At the rSCAN level, Be2Mg2Se3Te (space group R3m) shows a formation enthalpy of -0.95 eV atom⁻¹.